Computed values

RPBE predicts that the (112) Au3CuPd surface (Cm, no. 8) (slab: large) has an energy of hydrogen adsorption with the revised Perdew–Burke–Ernzerhof (RPBE) functional of -0.08 eV, an energy of oxygen adsorption with the revised Perdew–Burke–Ernzerhof (RPBE) functional of 1.87 eV and a difference in energy of adsorption (H minus O) at the GGA-RPBE level of -1.95 eV.
RPBE gives the (01-12) surface of SmZr2N3 (P-3m1) (slab: large) an energy of hydrogen adsorption with the revised Perdew–Burke–Ernzerhof (RPBE) functional of -0.26 eV.
RPBE gives the (10-11) Br12SiZr6 surface (R-3, no. 148) (remark: relaxed again to a c axis 9% longer than its try's) an energy of hydrogen adsorption with the revised Perdew–Burke–Ernzerhof (RPBE) functional of -0.33 eV.
RPBE gives the (20-1) AsGe5Nb3 surface (C2, no. 5) an energy of hydrogen adsorption with the revised Perdew–Burke–Ernzerhof (RPBE) functional of -0.02 eV.
RPBE gives the (010) In6Ni12TaTe12 surface (P2_1/m, no. 11) (remark: relaxed again to a volume 8% larger than its try's) an energy of hydrogen adsorption with the revised Perdew–Burke–Ernzerhof (RPBE) functional of -0.65 eV.
RPBE gives the (01-18) Ag2CrMnSe4 surface (R3m, no. 160) (slab: large) an energy of hydrogen adsorption with the revised Perdew–Burke–Ernzerhof (RPBE) functional of 0.40 eV, a ΔE_CO* (RPBE) of -0.64 eV and a RPBE adsorption energy difference ΔE_H − ΔE_CO of 1.05 eV.
RPBE predicts that the (100) ordered FeSb0.5As1.5 surface (P2_1, no. 4) has an energy of hydrogen adsorption with the revised Perdew–Burke–Ernzerhof (RPBE) functional of -0.04 eV.
RPBE predicts that the (11-22) BiGe2Pd6 surface (P-62m, no. 189) has an energy of hydrogen adsorption with the revised Perdew–Burke–Ernzerhof (RPBE) functional of -0.36 eV.